Calculated properties

When gaseous NbF5(NHMe2) (name: (dimethylamine)pentafluoroniobium) is calculated with ωB97M-V//ωB97X-D3(BJ), the N 2p share of the orbital emptied by vertical ionization is 54 %, the H 1s share of the orbital emptied by vertical ionization is 19 %, the C 2p share of the orbital emptied by vertical ionization is 11 %, the F 2p share of the orbital emptied by vertical ionization is 8 % and the root-mean-square radius of the orbital emptied by vertical ionization is 1.8 Å.
When gaseous Zr(NCO)(NMe2)3 (name: tris(dimethylamido)(isocyanato)zirconium) is calculated with ωB97M-V//ωB97X-D3(BJ), the N 2p share of the orbital emptied by vertical ionization is 68 %, the H 1s share of the orbital emptied by vertical ionization is 17 %, the Zr 4d share of the orbital emptied by vertical ionization is 9 % and the root-mean-square radius of the orbital emptied by vertical ionization is 1.6 Å.
We ran ωB97M-V//ωB97X-D3(BJ) on gaseous IrCp(NCMe) (name: (acetonitrile)(cyclopentadienyl)iridium) and found that its N 2p share of the orbital emptied by vertical ionization is 34 %, its Ir 5d share of the orbital emptied by vertical ionization is 34 % and its C 2p share of the orbital emptied by vertical ionization is 25 %.
We ran ωB97M-V//ωB97X-D3(BJ) on gaseous ZrCl3(dmae) (name: trichloro(2-dimethylaminoethoxo)zirconium) and found that its N 2p share of the orbital emptied by vertical ionization is 46 %, its Cl 3p share of the orbital emptied by vertical ionization is 20 %, its H 1s share of the orbital emptied by vertical ionization is 14 %, its C 2p share of the orbital emptied by vertical ionization is 7 %, its O 2p share of the orbital emptied by vertical ionization is 7 % and its root-mean-square radius of the orbital emptied by vertical ionization is 2.3 Å.
We ran ωB97M-V//ωB97X-D3(BJ) on gaseous Cu(nacnac)(C2H4) (name: (N,N'-dimethyl-2,4-pentanediiminato)(ethylene)copper) and found that its N 2p share of the orbital emptied by vertical ionization is 47 %, its C 2p share of the orbital emptied by vertical ionization is 44 %, its H 1s share of the orbital emptied by vertical ionization is 6 % and its root-mean-square radius of the orbital emptied by vertical ionization is 2.0 Å.
We ran ωB97M-V//ωB97X-D3(BJ) on gaseous NbCl4(NHtBu) (name: (tert-butylamido)tetrachloroniobium) and found that its N 2p share of the orbital emptied by vertical ionization is 50 %, its Cl 3p share of the orbital emptied by vertical ionization is 28 %, its C 2p share of the orbital emptied by vertical ionization is 12 %, its Nb 4d share of the orbital emptied by vertical ionization is 6 % and its root-mean-square radius of the orbital emptied by vertical ionization is 2.1 Å.
We ran ωB97M-V//ωB97X-D3(BJ) on gaseous Hf(NMe2)3(NSi2H6) (name: tris(dimethylamido)(disilylamido)hafnium) and found that its N 2p share of the orbital emptied by vertical ionization is 70 %, its H 1s share of the orbital emptied by vertical ionization is 18 %, its Hf 5d share of the orbital emptied by vertical ionization is 7 % and its root-mean-square radius of the orbital emptied by vertical ionization is 1.7 Å.